Calculated properties

## amorphous InGaZnO4, 24 Zn atoms, sample 6, generated by quenching, no defect introduced
LAK on r2SCAN geometries results
remark: such values missed their lab check; a learned potential made the glass
⁶⁷Zn C_Q magnitude averaged over all sites: 21.7 MHz
⁶⁷Zn QCC C_Q (mean magnitude over the 14 atoms with oxygen coordination number 4): 23.6 MHz
⁶⁷Zn QCC C_Q (mean magnitude over the 10 atoms with oxygen coordination number 5): 19.1 MHz